Calculated properties

compound	space group	case	theory	remark	result
ErPtGe	Pnma	-	r2SCAN meta-GGA	metallic, and in good metals electrons carry most of the heat	electronic thermal conductivity from the Wiedemann–Franz law at 300 K 22 W/(m K); Pugh's ductility index (B/G) 2.28; speed of sound (longitudinal) 4.14 km/s; transverse elastic wave velocity vt 2.18 km/s; average sound velocity 2.44 km/s; ΘD 273 K; minimum lattice thermal conductivity 0.67 W/(m K)
Ag3Mn3TiS8	R-3m	-	r2SCAN meta-GGA	-	rigidity modulus 14.4 GPa; E 40.6 GPa; Poisson ratio 0.41; density ρ 4.76 g/cm3; bulk modulus 71.6 GPa; elastic anisotropy index Aᵁ 9.0
RhAc2	R-3m	-	r²SCAN+rVV10	-	absorption cross section per unit volume of a small sphere in water from 400 to 700 nm 16 μm²/μm³; absorption cross section per unit volume of a small sphere in water from 700 to 1350 nm 6.4 μm²/μm³
C10H16O2	Cc	-	r²SCAN+rVV10	-	rigidity modulus 8.9 GPa; E 22.2 GPa; Poisson ratio 0.24; density ρ 1.33 g/cm3; bulk modulus 14.2 GPa; elastic anisotropy index Aᵁ 0.63
AgPt3Ba2Sb4	P-4m2	-	r²SCAN+rVV10	-	NN Pt–Sb separation 2.69 Å; NN Ag–Sb separation 2.78 Å; NN Ba–Pt separation 3.56 Å
Sn2AgCa2	P4/mbm	-	r2SCAN meta-GGA	-	reflectance trough wavelength 460 nm; R at the reflectance dip 42 %
Sr6Mn3RuO14	Amm2	-	r²SCAN+U	-	3d-projected electron count per Mn site in the occupied bands 4.8; DOS-weighted average of E − EF over occupied Mn 3d states -4.57 eV; 4d-projected electron count per Ru site in the occupied bands 5.6; DOS-weighted average of E − EF over occupied Ru 4d states -5.16 eV; 2p-projected electron count per O site in the occupied bands 5.1; DOS-weighted average of E − EF over occupied O 2p states -3.26 eV
Rh4RuNi5	C2/m	Mössbauer signal from 99Ru nuclei	r2SCAN meta-GGA	-	Ru isomer shift relative to Ru metal -0.05 mm/s; quadrupolar coupling constant at the Ru nucleus 0.05 mm/s; principal component of the electric field gradient at the ruthenium site 0.65 ×10²¹ V/m²; η of the EFG at Ru 0.16
K2TeBr4	I4/mmm	-	r²SCAN+rVV10	-	enthalpy of formation -1.3 eV/atom
In2Rh3La	P6/mmm	-	r2SCAN meta-GGA	-	mean Bader atomic volume of lanthanum 23.5 Å³; mean Bader atomic volume of rhodium 20.0 Å³; mean Bader atomic volume of indium 20.4 Å³
LaPt2CuAl	I-4m2	-	r2SCAN meta-GGA	-	L* 77; CIE 1976 a* coordinate 3; b* (CIELAB color) 1; chroma (C*ab) 3
FeMnVTi	P4mm	-	r2SCAN meta-GGA	-	absorption cross section per unit volume of a small sphere in water from 400 to 700 nm 12 μm²/μm³; absorption cross section per unit volume of a small sphere in water from 700 to 1350 nm 5.6 μm²/μm³